crystal	system	theory	remark	result
hydroxylated monoclinic HfO2(001), with 7.6 bridging OH per nm²	reaction O-Zr(NMe2)3* + H2O → O-Zr(NMe2)2(OH)* + HNMe2 (co-reactant's ligand exchange; following O-H* + Zr(NMe2)4 → O-Zr(NMe2)3* + HNMe2; the grafted Zr is bonded to two O and one OH of the surface), simulation cell of area 1.06 nm²	HSE06-D3(BJ)//r2SCAN+rVV10	r2SCAN+rVV10 missed its lab check on barriers; a higher saddle may lie on the way; a lower path may exist; the barrier may be largely the molecule's release from another site; the path ends above the lowest product, and the step's own rise may be far lower	overall activation energy (maximum energy increase from any state to any later state, including desorption) 1.01 eV
P out-diffusion at the Si/Ti-terminated Ti5Si3(0001) surface	P coverage 2.1 nm⁻², lowest-energy subsurface site (depth ≤ 2.15 Å) → lowest-energy adsorption site	r2SCAN+rVV10 on rescaled rev-vdW-DF2 geometries	not checked against measurements; the slab may have a lower magnetic state	overall activation barrier E_a (not ZPE-corrected) 2.92 eV
(01-12) surface of InF3	ligand transfer F* + GaCl3 → Cl* + GaFCl2, which hands Cl to a top In atom (originally bonded to 6 F), cell area 1.17 nm²	rev-vdW-DF2//r2SCAN+rVV10	r2SCAN+rVV10 missed its lab check on barriers; a higher saddle may lie on the way; a more strongly bound state lies off this path	overall energy barrier, desorption included (largest energy rise from any state to any later state) 1.47 eV
amorphous Ta2O5 with a surface OH concentration of 4.7 per nm²	reaction O-H* + Ta(NtBu)(NEt2)3 → O-Ta(NtBu)(NEt2)2* + HNEt2 (first ligand exchange), surface supercell of 1.27 nm²	RPBE//r2SCAN+rVV10	r2SCAN+rVV10 missed its lab check on barriers; no saddle was found; one patch of a glass that a learned potential made; the barrier from the intact adsorbed state is unknown	overall activation energy, largest rise from any state to a later one, with desorption included 0.00 eV
Si penetration into Rh(110)	1.6 Si atoms/nm², from the most stable surface site to the most stable site 2.15–4.3 Å below the surface	r2SCAN+rVV10 on rescaled rev-vdW-DF2 geometries	not checked against measurements; a whole plane shifted sideways, so it may depend on the slab's size; the saddle leads to a state with a displaced host atom	overall activation barrier E_a (not ZPE-corrected) 4.16 eV
Ni(111) with 1.2×10¹⁴ I/cm² on its terrace	etch step *NiI + *I → NiI2(g) (the Ni is an adatom, and takes I from the terrace), cell area 0.83 nm²	RPBE//r2SCAN+rVV10	not checked against measurements; the open-shell product is less sure	overall energy barrier, desorption included (largest energy rise from any state to any later state) 2.43 eV
β-Si3N4(0001) terminated with 6.0 NH2 and 6.0 NH groups per nm²	reaction Hf-N-H* + Si2Cl6 → Hf-N-Si(SiCl3)Cl2* + HCl (next cycle's ligand exchange; following N-H* + HfCl4 → N-HfCl3* + HCl and then N-HfCl3* + NH3 → N-HfCl2(NH2)* + HCl and then N-HfCl2(NH2)* + NH3 → N-HfCl(NH2)2* + HCl and then N-HfCl(NH2)2* + NH3 → N-Hf(NH2)3* + HCl; the grafted Hf is bonded to one N and two NH2 of the surface; SiCl3 = trichlorosilyl), surface supercell of 1.50 nm²	RPBE//r2SCAN+rVV10	r2SCAN+rVV10 missed its lab check on barriers; a higher saddle may lie on the way; a lower path may exist; the path ends above the lowest product, and the step's own rise may be far lower	overall activation energy, largest rise from any state to a later one, with desorption included 0.67 eV
N migration toward the interior of NiAl at its Al/Ni-terminated (110) facet	most weakly bound N adatom at a coverage of 10.0 atoms/nm² (7 per cell), the rest remaining adsorbed, from its most stable surface site to its most stable subsurface site within 2.15 Å of the surface	BEEF-vdW on rescaled rev-vdW-DF2 geometries	not checked against measurements; the layer reconstructs the surface, and other reconstructions may be lower; metastable, as a structure with a displaced host atom lies over 1 eV lower	overall activation barrier E_a (not ZPE-corrected) 1.79 eV
outward diffusion of H at the Pd(111) surface	the most weakly bound atom of an adsorbed layer of 15.1 H atoms/nm² (9 per cell), with the others left on the surface, from its most stable site up to 2.15 Å deep to that on the surface	BEEF-vdW on rescaled rev-vdW-DF2 geometries	not checked against measurements	overall activation barrier E_a (not ZPE-corrected) 0.09 eV
hydrogen-terminated silicon (110) with one Si-H bond per top-layer atom	etch step (*Si)(*SiH)2SiH + F(g) → (*Si)(*SiH)2Si• + HF(g) (F• taking H), in-plane cell area of 1.25 nm²	HSE06-D3(BJ)//r2SCAN+rVV10 with a ωB97M-V cluster correction	r2SCAN+rVV10 missed its lab check on barriers; a lower path may exist; no saddle was found; semilocal DFT tends to lower or remove radicals' barriers	overall activation energy (maximum energy rise from any state to any later state, desorption included) 0.12 eV
inward migration of oxygen at the stepped (211) surface of iridium	4 O adatoms per cell (5.5 per nm²), the least tightly bound one going from its lowest-energy absorbed state up to 2.15 Å deep to the lowest-energy one 2.15–4.3 Å deep, the rest staying on the surface	rev-vdW-DF2	not checked against measurements	overall activation barrier E_a (not ZPE-corrected) 3.27 eV; ZPE(TS) − ZPE(IS) -0.03 eV; pre-exponential factor at 300 °C 8.7e+12 s⁻¹
outward diffusion of N at the Al-terminated RuAl(100) surface	the most weakly bound atom of an adsorbed layer of 5.6 N atoms/nm² (4 per cell), with the others left on the surface, from its most stable site 2.15 to 4.3 Å deep to that up to 2.15 Å deep	RPBE on rescaled rev-vdW-DF2 geometries	not checked against measurements	overall activation barrier E_a (not ZPE-corrected) 1.65 eV
α-AlF3 (11-20)	ligand transfer F* + SiHCl(CH3)2 → Cl* + SiHF(CH3)2, which hands Cl to a top Al atom (originally bonded to 5 F), cell area 1.39 nm²	r2SCAN+rVV10	this method missed its lab check on barriers; a lower path may exist; a more strongly bound state lies off this path; the ligand ends on another atom	overall energy barrier, desorption included (largest energy rise from any state to any later state) 0.93 eV
hydroxylated monoclinic ZrO2(-111), with 4.5 bridging OH per nm²	reaction O-H* + (O)2Zr(NEtMe)2* → (O)3Zr(NEtMe)* + HNEtMe (later ligand exchange; following O-H* + Zr(NEtMe)4 → O-Zr(NEtMe)3* + HNEtMe and then O-H* + O-Zr(NEtMe)3* → (O)2Zr(NEtMe)2* + HNEtMe; the grafted Zr is bonded to four O of the surface), simulation cell of area 1.33 nm²	r2SCAN+rVV10	this method missed its lab check on barriers; may be largely strain; the path ends above the lowest product, and the step's own rise may be far lower	overall activation energy (maximum energy increase from any state to any later state, including desorption) 1.74 eV
inward O diffusion at the ε-TaN(10-11) surface with N termination	most weakly bound O adatom at a coverage of 4.8 atoms/nm² (4 per cell), the rest remaining adsorbed, from its most stable surface site to its most stable subsurface site within 2.15 Å of the surface	rev-vdW-DF2	not checked against measurements; the saddle leads to a state with a displaced host atom; the saddle leads to a state with another adatom moved	overall activation barrier E_a (not ZPE-corrected) 3.26 eV; ZPE(TS) − ZPE(IS) -0.02 eV; pre-exponential factor at 300 °C 6.8e+12 s⁻¹
outward hopping of N at the Si termination of NbSi2(10-12)	N_sub → N_ads between lowest-energy sites, starting depth ≤ 2.15 Å, weakest-bound of 5 adatoms per cell (4.9 nm⁻²), the rest coadsorbed	BEEF-vdW on rescaled rev-vdW-DF2 geometries	not checked against measurements	overall activation barrier E_a (not ZPE-corrected) 0.51 eV
out-diffusion of C at the ferromagnetically ordered Co(0001) surface	C coverage 2.1 nm⁻², lowest-energy subsurface site (depth ≤ 2.15 Å) → lowest-energy adsorption site	RPBE on rescaled rev-vdW-DF2 geometries	the same calculation in rev-vdW-DF2 missed its lab check	overall activation barrier E_a (not ZPE-corrected) 0.97 eV
B out-diffusion at the Si/Ti-terminated (131) face of C54-type TiSi2	axes a < b < c, 1.4 B atoms/nm², from its most stable site 2.15 to 4.3 Å deep to that up to 2.15 Å deep	RPBE on rescaled rev-vdW-DF2 geometries	not checked against measurements; the saddle leads to a state with a displaced host atom	overall activation barrier E_a (not ZPE-corrected) 0.57 eV
Pt(111), with a quarter layer of O in fcc hollows (2×2)	etch step *Pt + *OH + HBr(g) → *Pt-Br + H2O(g) (HBr turning OH into H2O; once the site has reacted with 1 HBr), 1.07 nm² cell	RPBE//r2SCAN+rVV10	not checked against measurements; a higher saddle may lie on the way; its electronic state is in doubt; no saddle was found; the barrier from the intact adsorbed state is unknown	overall energy barrier, desorption included (largest energy rise from any state to any later state) 0.00 eV
outward hopping of C at the Al termination of Al3Ti(110)	C coverage 1.4 nm⁻², lowest-energy subsurface site (depth ≤ 2.15 Å) → lowest-energy adsorption site	rev-vdW-DF2	not checked against measurements	overall activation barrier E_a (not ZPE-corrected) 1.54 eV; ZPE(TS) − ZPE(IS) -0.04 eV
outward S diffusion at Ta(110)	1.6 S nm⁻², initial state: lowest-energy site 2.15–4.3 Å deep, final state: lowest-energy site ≤ 2.15 Å deep	rev-vdW-DF2	not checked against measurements; the saddle leads to a state with a displaced host atom	overall activation barrier E_a (not ZPE-corrected) 1.65 eV; ZPE(TS) − ZPE(IS) -0.02 eV; pre-exponential factor at 300 °C 7.4e+12 s⁻¹
germanium (100)-(2×1) surface, dimer dangling bonds each saturated by one H	reaction Ge-H* + Hf(NEtMe)4 → Ge-NEtMe* + HfH(NEtMe)3 (ligand's swap with surface hydrogen), surface supercell of 1.28 nm²	RPBE//r2SCAN+rVV10	not checked against measurements	overall activation energy, largest rise from any state to a later one, with desorption included 2.43 eV
inward diffusion of B at the Al/Rh-terminated RhAl(110) surface	1.3 B atoms/nm², from its most stable site up to 2.15 Å deep to that 2.15 to 4.3 Å deep	r2SCAN+rVV10 on rescaled rev-vdW-DF2 geometries	not checked against measurements	overall activation barrier E_a (not ZPE-corrected) 2.55 eV
O ingress at the Si-terminated (011) face of PtSi	b < a < c, 1.3 × 10¹⁴ cm⁻² O, initial state the most stable surface site, final state the most stable site up to 2.37 Å deep	r2SCAN+rVV10 on rescaled rev-vdW-DF2 geometries	not checked against measurements; metastable, as a structure with a displaced host atom lies lower; the saddle leads to a state with a displaced host atom	overall activation barrier E_a (not ZPE-corrected) 2.75 eV